Computed values

AgPtB [P-3m1], -2% uniaxial strain along [11-20] / PBEsol / energy relative to the unstrained cell 0.486 meV/atom / uniaxial stress, positive in tension -0.842 GPa
In7GaP5Sb3 [R3m], +1.5% biaxial strain in the (0001) plane / PBEsol / energy relative to the unstrained cell 4.384 meV/atom / mean in-plane stress, positive in tension 1.647 GPa
N3Ti2Y [I4/mmm], under biaxial strain of +2% in the (001) plane / TM / energy relative to the unstrained cell 12.74 meV/atom / mean in-plane stress, positive in tension 9.133 GPa
Al2N5Sc2Y [R3m], under biaxial strain of -3% in the (0001) plane / PBEsol / energy relative to the unstrained cell 31.75 meV/atom / mean in-plane stress, positive in tension -16.45 GPa